At the hybrid DFT (HSE06) level, Y<sub>5</sub>SiSe<sub>5</sub>(100) surface (C2/m, no. 12) (18.2 Å film) shows an E<sub>vac</sub> − E<sub>F</sub> of 3.2 eV.

According to DFT-PBEsol, neutral Mo on the W site (8-fold site) in Mo<sub>2</sub>W<sub>3</sub>Ta<sub>2</sub> (C2/m, no. 12) (28-atom cell) has a DOS near E<sub>F</sub> (about ±0.4 eV) of 0.543 states/eV per atom.

According to DFT (r2SCAN), a N-on-O substitution (site 1 of 8) in TiNb<sub>2</sub>HfO<sub>8</sub> (Pm, no. 6) (1 in 16) has an a-axis lattice constant of 6.434 angstrom, a b lattice parameter of 4.004 angstrom, a lattice parameter c of 8.617 angstrom, an average bond length at the dopant site (3 nearest neighbors) of 1.958 angstrom and a change in cell volume per atom of 1.167 %.

At the r2SCAN+rVV10 level, a Nb-on-Cr substitution in chromyl fluoride (P2<sub>1</sub>/c, no. 14) (1 in 8) (remark: doubtful: this method may have relaxed the cell to another structure than the given one) shows an a-axis lattice constant of 7.681 angstrom, a b lattice parameter of 4.296 angstrom, a lattice parameter c of 8.382 angstrom, an average bond length at the dopant site (4 nearest neighbors) of 1.842 angstrom and a change in cell volume per atom of 0.662 %.

At the DFT-PBEsol level, Al<sub>3</sub>Rh<sub>2</sub>Mn (P4/mmm, no. 123) shows a bulk elastic modulus of 186 GPa.

According to DFT-PBEsol, PdRhAs (P4/nmm, no. 129) has a frequency of the lowest Γ-point optical mode (negative values denote imaginary frequencies) of 61.61 cm^-1.

At the DFT (r2SCAN) level, a neutral vacancy on the Se sublattice (next to 1 Ga and 2 In) in a sheet of Ga<sub>3</sub>InSe<sub>3</sub>S (32-atom cell) (remark: doubtful) shows an E<sub>vac</sub> − E<sub>VBM</sub> of 5.7 eV.

At the hybrid DFT (HSE06) level, magnesium cyanamide(11-20) surface (R-3m, no. 166) (8.2 Å film) shows an average nearest-neighbor distance of 1.441 angstrom, a vertical distance between the film's topmost and bottommost nuclei of 6.629 angstrom and a min. internuclear distance of 1.215 angstrom.

According to HSEsol, beryllium diphosphide(001) surface (P4<sub>1</sub>2<sub>1</sub>2, no. 92) (8.5 Å film) has a theoretical bandgap of 1.9 eV.

At the DFT-PBEsol level, Sc<sub>3</sub>GeS<sub>2</sub> (Immm, no. 71) shows a frequency of the lowest Γ-point optical mode (negative values denote imaginary frequencies) of 125.2 cm^-1.

At the MS-B86bl level, In substituting for Zn in Mg2IrZn2 (C2/c) (1 in 12) shows a DOS near E<sub>F</sub> (about ±0.4 eV) of 0.346 states/eV per atom.

At the HISS level, Co<sub>5</sub>Rh<sub>4</sub>(110) surface (I4/mmm, no. 139) (10.8 Å film) shows a theoretical bandgap of 0.0 eV.

According to hybrid DFT (HSE06), neutral Li in an interstitial position in BiCa<sub>4</sub>Te<sub>2</sub>I (I4/mmm, no. 139) (32-atom cell) has a theoretical largest energy gap near the Fermi level of 1.554 eV and a theoretical energy gap between occupied and unoccupied states of 0.000 eV.

At the OFR2 level, a Cd-on-Al substitution in B2 cobalt aluminide (Pm-3m, no. 221) (1 in 16) (remark: doubtful: it includes the strain energy of another functional's geometry) shows a substitutional energy of 2.6 eV.

At the DFT (r2SCAN) level, Tl substituting for In in Ti5In2N3 (R-3m) (1 in 8) shows a substitutional energy of 0.6 eV.

According to DSH, a Ti-on-Al substitution in AlIn<sub>4</sub>Sb<sub>5</sub> (I-4, no. 82) (1 in 4) (remark: doubtful: the run may have ended in a false, metastable or unconverged electronic or spin state) has a theoretical largest energy gap near the Fermi level of 0.789 eV, a theoretical energy gap between occupied and unoccupied states of 0.225 eV and a maximum local spin moment of 0.669 μB.

According to OFR2, an Ir-on-vanadium substitution in lutetium orthovanadate (C2/c, no. 15) (1 in 4) has a cell spin magnetic moment of 1.999 μB and a maximum local spin moment of 1.019 μB.

At the DFT-PBEsol level, GaIn<sub>2</sub>P<sub>2</sub>As(010) surface (Cm, no. 8) (4.1 Å film) shows an E<sub>vac</sub> − E<sub>VBM</sub> of 5.3 eV.

According to hybrid DFT (HSE06), MgCo2O3 (Immm) (remark: not the ground state; doubtful: it includes the strain energy of another functional's geometry) has a formation energy from the elements of -1.9 eV per atom.

According to hybrid DFT (HSE06), Zn substituting for Ag (next to 6 Ag, 4 Au and 2 Pt) in PtAuAg2 (Pmm2) (1 in 16) has a DOS near E<sub>F</sub> (about ±0.4 eV) of 0.268 states/eV per atom.

According to DFT (r2SCAN), SnWV (I4/mmm, no. 139) has a DOS near E<sub>F</sub> (about ±0.2 eV) of 0.882 states/eV per atom.

At the DFT (r2SCAN) level, MgBa<sub>2</sub>F<sub>6</sub> (P-3m1, no. 164) shows a m<sub>h</sub>* (harmonic average over directions) of 1.756 m₀.

According to r2SCAN+D3(BJ), an ultrathin sheet of Nb<sub>2</sub>CSSe (P3m1, no. 156) (1 layer) (remark: doubtful) has an E<sub>vac</sub> − E<sub>F</sub> of 5.2 eV.

According to hybrid DFT (HSE06), V<sub>2</sub>UO<sub>6</sub> (P-31m, no. 162) has a maximum local spin moment of 1.161 μB.

At the rMS-RPBEl level, a neutral native Al interstitial in AlGa<sub>7</sub>As<sub>7</sub>Sb (R3m, no. 160) (48-atom cell, from the pure elements) (remark: doubtful: it includes the strain energy of another functional's geometry) shows a formation energy of 2.1 eV.

At the DFT (r2SCAN) level, the (001) surface of TaMoB (Cmcm) (7.9 Å film) shows an average nearest-neighbor distance of 2.213 angstrom, a vertical distance between the film's topmost and bottommost nuclei of 6.165 angstrom and a min. internuclear distance of 1.776 angstrom.

At the TM level, InAl3P2Sb2 (P3m1) shows a theoretical largest energy gap near the Fermi level of 0.479 eV and a theoretical energy gap between occupied and unoccupied states of 0.479 eV.

At the DFT-PBEsol level, Sn<sub>6</sub>Co<sub>4</sub>Ca(001) surface (I-42m, no. 121) (13.9 Å film) shows a DOS near E<sub>F</sub> (about ±0.2 eV) of 0.583 states/eV per atom.

According to HISS, Ru<sub>4</sub>Co<sub>2</sub>Ge<sub>2</sub>Si (Amm2, no. 38) has an average volume per atom of 13 Å3/atom.

According to MACE-MPA-0 (machine-learned potential), Ga$_{8}$AlInAs$_{2}$P$_{8}$ (C2) has a G<sub>H</sub> of 41.16 GPa, a Young's modulus (Voigt–Reuss–Hill average) of 105.2 GPa, a largest normal-mode wavenumber at the simulation cell's Brillouin-zone center of 422.3 cm^-1, an excess enthalpy over a mechanical mixture of Imm2 Ga<sub>4</sub>AlAsP<sub>4</sub> and Imm2 Ga<sub>4</sub>InAsP<sub>4</sub> of 0.375 meV atom⁻¹, a Voigt-Reuss-Hill Poisson ratio ν<sub>VRH</sub> of 0.278 and a calculated Vickers hardness (empirical relation) of 6.215 GPa.

According to hybrid DFT (HSE06), S substituting for As (site 3 of 5) in In4Al4As5Sb3 (Cm) (1 in 10) (remark: doubtful: it includes the strain energy of another functional's geometry) has a substitutional energy of 0.3 eV.

At the BLYP level, AgPt<sub>2</sub>B (P2<sub>1</sub>/m, no. 11) shows a DOS near E<sub>F</sub> (about ±0.4 eV) of 0.266 states/eV per atom.